r2SCAN+rVV10 gives Si:ZrO<sub>2</sub> in the antipolar Pbca phase, 6.25 cation% Si (cell and ions relaxed to zero stress, single Zr<sub>30</sub>Si<sub>2</sub>O<sub>64</sub> SQS cell) a volume/cation of 33.23 Å^3.

rev-vdW-DF2//r2SCAN+rVV10 predicts that the etch step (*O)3SiF + CH3F(g) → (*O)2SiF2 + *OCH3 (CH3F breaking the Si-O back bond) on α-cristobalite SiO2(101) with 4.9 single silanols per nm² (1.63 nm² cell) (remark: not checked against measurements) has a reactant adsorption energy (negative if bound) of -0.42 eV and a ΔE (separated reactants → product) of 0.30 eV.

rev-vdW-DF2 gives the (213) facet of niobium trialuminide [I4/mmm] (outer planes as cut: Al/Al/Al/Nb at depths of 0.0/0.4/0.7/1.1 Å, axes: 3.8 × 3.8 × 8.6 Å) (remark: not checked against measurements) a specific surface energy (at mid-range chemical potentials) of 2.00 J m-2, a specific surface energy (Al-poor limit) of 2.14 J m-2 and a specific surface energy (Al-rich limit) of 1.86 J m-2.

RPBE//rev-vdW-DF2 gives AlH2Cp adsorbed on Al-terminated θ-CuAl2(001) (remark: the same calculation in rev-vdW-DF2 missed its lab check on binding energies) a harmonic-oscillator adsorption free energy at 10 Pa, 200 °C of 0.23 eV, a harmonic-oscillator adsorption free energy at 10 Pa, 300 °C of 0.50 eV and a harmonic-oscillator adsorption free energy at 10 Pa, 400 °C of 0.76 eV.

PBE0-D3(BJ)//ωB97X-D3(BJ) gives the gas-phase ion-pair formation e⁻ + TiF4(thf) → TiF3(thf)⁺ + F⁻ + e⁻ (thf: tetrahydrofuran) (remark: not checked against measurements) an E<sub>th</sub> (thermochemical, 0 K) of 8.70 eV.

harmonic transition-state theory on rev-vdW-DF2 gives the reaction CH3N(CH)CH3* → CH3N(C)CH3* + H* on Cu(111) (remark: this method missed its lab check on barriers) a log10 k<sub>f</sub>(200 °C) in s⁻¹ of 7.4, a log10 k<sub>f</sub>(300 °C) in s⁻¹ of 8.4, a log10 k<sub>f</sub>(400 °C) in s⁻¹ of 9.1 and a log10 of the backward rate constant in site⁻¹ s⁻¹ at 300 °C and unit coverages of 7.1.

r2SCAN predicts that interstitial O in a non-crystalline In-Ga-Zn mixed oxide (In:Ga:Zn = 1:2:1 by moles of metal) (at a site where it rests at charge 0 as a peroxide ion, with O bonded to In at 2.11 Å, Zn at 2.11 Å, and O bonded to Ga at 1.85 Å, In at 2.32 Å) (remark: a learned potential made the glass; not checked against measurements, and a related check on crystals missed; a single hole may be bound too weakly; one site in one model) has a (0/-) defect level below the bottom of the conduction band of 0.92 eV, a (-/2-) defect level below the bottom of the conduction band of 1.28 eV, a (0/-) defect level above the top of the valence band of 0.79 eV and a (-/2-) defect level above the top of the valence band of 0.44 eV.

rev-vdW-DF2 predicts that a 1T-HfS<sub>2</sub>-monolayer-supported Ag3 cluster (no reaction with the surface) (remark: the same calculation in r2SCAN+rVV10 missed its lab check) has an energy of the heaped or upright form less the flat-lying form of -0.32 eV.